At the HSE06 on r2SCAN geometries level, a Zn atom (bonded to 4 O; 3.95 Å from the defect) at an O vacancy (charge 0; the missing O was bonded to 2 Ga and 1 Zn; nearest metals Zn at 1.4 Å, Ga at 1.6 Å, Ga at 2.6 Å, Ga at 3.2 Å and Zn at 3.5 Å) in InGaZnO₄ (amorphous, quench rate = 3 K/ps) (remark: such values missed their lab check; a learned potential made the glass) shows a ⁶⁷Zn NQCC (C_Q) of 38.0 MHz.